DFT results

tetragonal-phase (P4mm) PbTiO<sub>3</sub>(001) with RuO<sub>2</sub>-terminated SrRuO<sub>3</sub>(001) top and bottom contacts shorted together, 9 cation planes thick, ending in PbO, cubic perovskite SrRuO3 strained to fit the film, abrupt single-domain model, planes counted from the interface that the polarization points away from
functional: r²SCAN+rVV10
remark: not checked against measurements
average Bader charge of the cations in cation plane 7: 1.44 e
average Bader charge of the cations in cation plane 8: 2.31 e
average Bader charge of the cations in cation plane 9: 1.45 e

Pb-doped Sr<sub>2</sub>TiO<sub>4</sub> (Ruddlesden-Popper phase, 4 Sr replaced per 4 formula units), lowest arrangement found, stress-free, space group P21/m, the ideal Ruddlesden-Popper cell's axes a ≤ b
functional: r²SCAN+rVV10
remark: this method missed its lab check
soft-mode frequency ω<sub>s</sub> in the a direction: 154 cm-1
soft-mode frequency along the b axis: 120 cm-1
ω<sub>soft</sub> (E ∥ c): 191 cm-1
soft-mode fraction of the ionic dielectric constant along a: 0.49
Δε<sub>soft</sub>/ε<sub>ion</sub> along b: 0.12
fractional soft-mode contribution to ε<sub>ion</sub> along c: 0.44

gas-phase reaction GaH2Me → GaHMe + H
functional: PBE0-D3(BJ)
reactant Ga-H distance to the leaving group: 1.560 Å
total Wiberg-Mayer bond index to the leaving ligand: 0.94
relaxed stretching force constant of the bond being broken: 221 N/m
Bader charge of the leaving ligand in the reactant: -0.41 e
electronic bond dissociation energy without fragment relaxation: 341 kJ mol⁻¹

Ca-doped polar orthorhombic Hf<sub>0.5</sub>Zr<sub>0.5</sub>O<sub>2</sub> (Pca2₁) with Ca on 3.12% of cation sites and charge-compensating vacancies on 1.56% of O sites, (001) layer under equibiaxial strain of 0%, one Zr<sub>16</sub>Hf<sub>15</sub>CaO<sub>63</sub> special quasi-random cell, domain-wall-free polarization reversal through the tetragonal phase
functional: DFT-LDA
remark: not checked against measurements
ferroelectric switching barrier: 45.3 meV per formula unit
ΔE between final and initial polarization states, E<sub>final</sub> − E<sub>initial</sub>, with dopants kept on their original sites: 16.2 meV per formula unit
ferroelectric polarization P<sub>s</sub> along c, half of the total reversal 2P_s: 51.3 μC/cm2

m-HfO<sub>2</sub>, Hf vacancy defect (Vac<sub>Hf</sub>), μ<sub>tot</sub>(q = +1) = 1 μB, μ<sub>tot</sub>(q = 0) = 0 μB
functional: HISS
remark: the same atoms are lower as another defect; the host also self-traps holes; such barriers missed their lab check, and real ones can be far lower
classical hole trapping barrier from configuration-coordinate potential energy curves, defect charge 0 before capture: 0.00 eV
Marcus-theory energy barrier to hole capture, initial charge 0: 0.01 eV

amorphous HfO<sub>2</sub> on an amorphous InGa<sub>3</sub>Zn<sub>2</sub>O<sub>8</sub> substrate, Ga atom (bonded to 5 O at 1.82 to 2.03 Å; 4.1 Å from the defect's centre; 2.2 Å into the amorphous InGa3Zn2O8 from the interface) at C on O's site with added H (charge +4; spin moment 1 μB; 1.0 Å into the amorphous InGa3Zn2O8 from the interface) in a stack
functional: PBEsol ΔSCF on HSE06 geometries
remark: atoms' shifts narrowly missed their lab check; one small model of the interface; the mean of any spin-split line; includes a wider rearrangement of the stack; atoms move off their sites; a lower structure may be missing
Ga 2p chemical shift relative to the same atom in the absence of the defect: 0.41 eV

Al–ligand bond scission in Al(N(CH<sub>3</sub>)<sub>2</sub>)3* giving Al(N(CH<sub>3</sub>)<sub>2</sub>)2* + N(CH<sub>3</sub>)<sub>2</sub>* on the Al/Sc termination of Al<sub>3</sub>Sc(111)
functional: RPBE//rev-vdW-DF2
remark: this method puts whole depositions too far uphill
reaction energy for separately adsorbed reactants and products: -0.18 eV

aqueous-phase peracetic acid oxidation of the Ge-Si bond in a Ge(OH)<sub>2</sub>F-SiH<sub>3</sub> cluster representing SiGe, extra explicit H2O: 3, etchant: 1 mol/L, reaction type: multistep oxidation
functional: r²SCAN-D4/SMD//B3LYP-D4
remark: this method missed its lab check; a lower path may exist; ωB97M-V's barriers for Ge and SiGe are far above those from measured etch rates
activation free energy at 25 °C (largest rise from the reactants or any earlier minimum): 64.9 kJ mol⁻¹
log10 of the Eyring rate constant per bond (s⁻¹) at 25 °C and 1 M etchant: 1.4

β-Ga<sub>2</sub>O<sub>3</sub> (-312) twin boundary
functional: r2SCAN meta-GGA
remark: not checked against measurements; a lower structure may exist
grain-boundary energy, γ<sub>GB</sub>: 1.380 J/m^2
excess volume per unit area: 0.42 Å

bond scission of adsorbed SiBr<sub>2</sub>CH<sub>3</sub> that gives CH<sub>3</sub>* and SiBr<sub>2</sub>* on the Si-terminated (10-12) surface of TaSi<sub>2</sub>
functional: RPBE//rev-vdW-DF2
activation energy (E<sub>a</sub>) relative to the adsorbed reactant state: 0.82 eV

GeBr<sub>2</sub>⁺ → GeBr⁺ + Br (gas phase)
functional: ωB97M-V//ωB97X-D3(BJ)
remark: not checked against measurements
reaction energy for dissociation at 0 K: 0.96 eV

NiSi<sub>2</sub> (space group No. 225), freestanding 4.97 nm thick membrane with (111) surface orientation, made, slab of 48 atomic planes cleaved to leave Si 0.78 Å above the underlying Ni plane on each face, conduction along [10-1] at 300 K
functional: PBEsol on rescaled r²SCAN geometries
remark: not checked against measurements
ballistic conductance per unit width at E − E<sub>F</sub> = -0.2 eV: 28.1 G₀/nm
ballistic conductance per unit width at E − E<sub>F</sub> = -0.1 eV: 30.3 G₀/nm
ballistic conductance per unit width at E − E<sub>F</sub> = +0.1 eV: 33.0 G₀/nm
ballistic conductance per unit width at E − E<sub>F</sub> = +0.2 eV: 35.4 G₀/nm